First-principles data

crystal & space group & case & method & remark & result \\
\hline
($\bar{1}$11) facet of monoclinic HfO$_{2}$ hydroxylated to 2.3 terminal and 2.3 bridging OH sites per nm² & - & band of the skeletal bend at W bonded to five F and two O (mixed with the Hf-F stretch of F bonded to Hf and W; the highest in wavenumber of 3 such; one mode per cell) at the reacting site after the step O-H* + WF6 → O-WF5* + HF, 1.3 nm² cell & r²SCAN+rVV10 & not checked against measurements; the product may have lower forms & infrared intensity (per cell, field normal to the surface) 33 km/mol \\
B$_{2}$H$_{6}$ on clean Mo(110) & - & coverage 0.89 per nm², reacted: split into B2H5 (on Mo) and H (on Mo), 2 B-H bonds opened & r²SCAN+rVV10 & - & net Bader charge on the adsorbate's original atoms -1.46 e; work function change on adsorption -0.10 eV \\
protonolysis reaction SiCl$_{4}$(g) + H$_{2}$O$_{2}$(g) → SiCl$_{3}$OOH(g) + HCl(g) & - & - & transition-state theory with Eckart tunneling on r²SCAN-D4//ωB97X-D3(BJ) & the same calculation in ωB97M-V missed its lab check on rates & log10 of the rate constant in cm³ molecule⁻¹ s⁻¹ (100 °C, high-pressure limit) -25.8; log10 of the rate constant in cm³ molecule⁻¹ s⁻¹ (200 °C, high-pressure limit) -23.3; log10 of the rate constant in cm³ molecule⁻¹ s⁻¹ (300 °C, high-pressure limit) -21.6; log10 of the rate constant in cm³ molecule⁻¹ s⁻¹ (400 °C, high-pressure limit) -20.3 \\
the reaction CH3CH2CH2CH3* → CH3CH2CH2CH2* + H* on Si-terminated ZrSi2(021) (axes c < a < b) & - & - & harmonic transition-state theory on rev-vdW-DF2 & this method missed its lab check on barriers; the barrier may be too low, as DFT didn't follow the whole path & log10 of the forward rate constant in s⁻¹ (200 °C) -0.9; log10 of the forward rate constant in s⁻¹ (300 °C) 1.3; log10 of the forward rate constant in s⁻¹ (400 °C) 2.7; log10 of the backward rate constant in s⁻¹ (300 °C, per site at unit coverages) -4.6; log10 of the reaction probability per collision from the gas (300 °C) -11.2 \\
clean (100) surface of TiN & - & surface Ti atom (bonded to 5 N, and to O of the adsorbate; 0.1 Å below the adsorbate-free surface's top heavy atom; one of 2 alike) beside intact adsorbed hexafluoroacetylacetone (enol), coverage 0.86 per nm² & r²SCAN ΔSCF on r²SCAN+rVV10 geometries & its lab check passed, but had no case like this; at best metastable, as a reacted form is lower & core-level Ti 2p3/2 binding-energy shift (relative to the substrate's own line) 0.27 eV; initial-state part of the Ti 2p3/2 shift (relative to the substrate's own line) 0.35 eV; final-state (screening) part of the Ti 2p3/2 shift (relative to the substrate's own line) -0.08 eV \\
zinc-blende GaP & F-43m & interstitial H, charge 0, spin 1/2, about C3v symmetry, nucleus: P with 1 H at 1.50 Å and 4 Ga at 2.38 to 2.63 Å, 2.63 Å from the atom with the most spin & PBEsol on HSE06 geometries & this charge is never the stable one & net spin on the atom (in its Voronoi cell) 0.090 electrons \\
thermal ALD of RuSi on Ru/Si-terminated CsCl-type RuSi(110) from RuF5, then Si3H8 & - & doses: 10 Pa for 2 s then 100 Pa for 10 s, with 5 s purges & a mean-field microkinetic model on rev-vdW-DF2 (worse than guessing on published processes) & this model missed its lab check; saturation is unsure, as dense layers rebuild the surface; rests on which adsorbates are assumed to crowd each other; near this end, the outcome rests on a by-product's vapour pressure, which is very unsure & highest temperature of the ALD window (scanned from 50 to 400 °C) 75 °C \\
amorphous In-Ga oxide (In:Ga = 1:1) & - & Ga atom (with a share of the trapped electrons; neighbours O at 1.86, 1.88, 1.98 and 2.05 Å; nearest metal In at 2.70 Å; 3.07 Å from the defect) at an O vacancy holding one H (charge -1; as H on metal; the missing O was bonded to 4 In; nearest metals In at 2.1 Å, In at 2.3 Å, In at 2.3 Å, In at 2.6 Å and Ga at 3.1 Å) & DFT (r2SCAN) & not checked against measurements; a learned potential made the glass; it may ionize in a larger cell; metals trap two of the electrons, and in HSE06 such forms are almost never as stable as charge +1; without the cell's charged background, about 0.2 eV higher per unit of positive charge; with the core hole its sign may differ & initial-state Ga 1s binding-energy shift (relative to its element's mean in the defect-free film) 0.07 eV; initial-state Ga 1s binding-energy shift (relative to the same atom without the defect) -0.15 eV \\
Si3Ge (P-4m2) with N on 4.17% of the Si sites (1.5×10²¹ cm⁻³) & - & ordered alloy, periodic array of neutral dopants, site beside 4 Si, at the undoped r2SCAN lattice, site symmetry m, no spin-orbit coupling & TASK on r²SCAN geometries & not checked against measurements; another form is close in energy, and other methods may prefer it & shift on doping of the lowest level into which the valence band edge splits (minority spin) -0.139 eV; spectral weight of the lowest level into which the valence band edge splits (minority spin) 57 %; shift on doping of the second-lowest level into which the valence band edge splits (minority spin) -0.022 eV; spectral weight of the second-lowest level into which the valence band edge splits (minority spin) 23 % \\
bare Ru(0001) vs. a-SiO$_{2}$ (4.1 OH/nm²) & - & initial uptake of tricarbonyl(trimethylenemethane)ruthenium after the inhibitor (dimethylamino)trimethylsilane (100 Pa; a layer with a one-molecule gap in each cell wherever it stays), precursor at 10 Pa & transition-state theory on r²SCAN+rVV10 (no better than guessing on published processes) & this method missed its lab check on sticking probabilities; first steps on ideal surfaces, not a film's selectivity; one patch of a glass that a learned potential made; the limits are for a further step that takes 1 s or no time; the reference surface relaxed to a lower form; the slab has a lower form; this approach missed its lab check on selectivity; uptake on Ru(0001) may be too high; uptake on SiO2 is rough & lower limit of log10 of the uptake rate on Ru(0001) over that on SiO2 (250 °C) 15.7; upper limit of log10 of the uptake rate on Ru(0001) over that on SiO2 (250 °C) 17.4 \\
In-Ga-Zn oxide (amorphous, 2:1:2 metal atomic ratio) & - & In atom (bonded to 5 O; to 6 O without the defect; 2.39 Å from the defect) at an O vacancy holding one H (charge +1; as H on metal; the missing O was bonded to 3 In and 1 Zn; nearest metals Zn at 1.8 Å, In at 2.2 Å, In at 2.4 Å, In at 2.6 Å and In at 3.2 Å) & DFT (r2SCAN) & not checked against measurements; a learned potential made the glass; without the cell's charged background, about 0.2 eV higher per unit of positive charge; with the core hole its sign may differ & initial-state In 1s binding-energy shift (relative to its element's mean in the defect-free film) -0.13 eV; initial-state In 1s binding-energy shift (relative to the same atom without the defect) 0.32 eV \\
In-Ga-Zn oxide (amorphous, 1:3:2 metal atomic ratio) & - & Zn atom (bonded to 5 O at 1.93 to 2.16 Å), defect-free, quenched sample 2 & r²SCAN with semicore states & such values missed their lab check; a learned potential made the glass & quadrupole coupling C_Q of ⁶⁷Zn 8.9 MHz \\